* W2AgCuAl8 in P312: MACE-MPA-0 (machine-learned potential) (remark: without LO-TO splitting) maximum zone-center phonon frequency (no LO-TO splitting) 317 1/cm
* Cd3HgZn2Te6 in Cm, +3% biaxial strain in the (100) plane: PET-MAD-S 1.6 (machine-learned potential) (remark: without LO-TO splitting) maximum zone-center phonon frequency (no LO-TO splitting) 169 1/cm
* oxygen (O) in C2/m, no. 12: HSE06+D3(BJ) (remark: without LO-TO splitting) maximum zone-center phonon frequency (no LO-TO splitting) 1688 1/cm
* ordered AlP0.2As0.2Sb0.6 in Imm2, no. 44, at 1 GPa: r²SCAN (remark: without LO-TO splitting) maximum zone-center phonon frequency (no LO-TO splitting) 400 1/cm
* PbTa3 in Cmcm, no. 63: PET-OMat-S (machine-learned potential) (remark: without LO-TO splitting) maximum zone-center phonon frequency (no LO-TO splitting) 174 1/cm
* Ti3Te2Se in R32, no. 155, on the lattice of Zr3Te2Se: r²SCAN (remark: without LO-TO splitting) maximum zone-center phonon frequency (no LO-TO splitting) 215 1/cm
* BiLu2SbO6 in R3, no. 146: GGA-PBEsol (remark: without LO-TO splitting) maximum zone-center phonon frequency (no LO-TO splitting) 642 1/cm
* CdAg2GeSe3Te in Cm, no. 8: GGA-PBEsol (remark: without LO-TO splitting) maximum zone-center phonon frequency (no LO-TO splitting) 254 1/cm
* Ir4Cd4AlB in C2/m: PET-OMAD-S (machine-learned potential) (remark: without LO-TO splitting) maximum zone-center phonon frequency (no LO-TO splitting) 689 1/cm
* WCs2O2S2 in C2/c, no. 15, -0.75% biaxial strain in the (001) plane: r²SCAN (remark: without LO-TO splitting) maximum zone-center phonon frequency (no LO-TO splitting) 904 1/cm
* SrRhCoP2 in I-4m2: SevenNet-0 (machine-learned potential) (remark: without LO-TO splitting) maximum zone-center phonon frequency (no LO-TO splitting) 341 1/cm
* ordered BeSnP1.5As0.5 in C2, no. 5, +2.4% biaxial strain in the (001) plane, other dimensions held: GGA-PBEsol (remark: without LO-TO splitting) maximum zone-center phonon frequency (no LO-TO splitting) 533 1/cm
* ordered Hf0.5Ti0.5PdW in Imm2, no. 44, +2.25% uniaxial strain along [010], other dimensions held: GGA-PBEsol (remark: without LO-TO splitting) maximum zone-center phonon frequency (no LO-TO splitting) 278 1/cm
* Al2GeS in I-42d, no. 122, -0.5% biaxial strain in the (110) plane: SevenNet-l3i5 (machine-learned potential) (remark: without LO-TO splitting) maximum zone-center phonon frequency (no LO-TO splitting) 323 1/cm
* PdPtSi4 in P4/mmm, no. 123: HISS (remark: without LO-TO splitting) maximum zone-center phonon frequency (no LO-TO splitting) 422 1/cm
* AuIn3P2Te2 in P-4m2: GGA-PBEsol (remark: without LO-TO splitting) maximum zone-center phonon frequency (no LO-TO splitting) 296 1/cm
* ordered Zn0.5Hg0.5S in P3m1, no. 156: PBEsol+U+D4 (remark: without LO-TO splitting) maximum zone-center phonon frequency (no LO-TO splitting) 341 1/cm
* CsAgO2 in C2/c: SevenNet-l3i5 (machine-learned potential) (remark: without LO-TO splitting) maximum zone-center phonon frequency (no LO-TO splitting) 560 1/cm
* Ti6O in P-31m, no. 162, -2% biaxial strain in the (11-20) plane: GGA-PBEsol (remark: without LO-TO splitting) maximum zone-center phonon frequency (no LO-TO splitting) 545 1/cm
* BiIrZr in F-43m, no. 216: PET-OMAD-S (machine-learned potential) (remark: without LO-TO splitting) maximum zone-center phonon frequency (no LO-TO splitting) 175 1/cm
* AlB2P2As in I-4m2, no. 119: GGA-PBEsol (remark: without LO-TO splitting) maximum zone-center phonon frequency (no LO-TO splitting) 694 1/cm
* ordered CuIn0.5Ga0.5Te2 in I-42m, no. 121: MACE-MPA-0 (machine-learned potential) (remark: without LO-TO splitting) maximum zone-center phonon frequency (no LO-TO splitting) 194 1/cm
* TiTaCN in P-6m2, no. 187: GGA-PBEsol (remark: without LO-TO splitting) maximum zone-center phonon frequency (no LO-TO splitting) 680 1/cm
* MgRhNiIn in F-43m: MACE-MPA-0 (machine-learned potential) (remark: without LO-TO splitting) maximum zone-center phonon frequency (no LO-TO splitting) 256 1/cm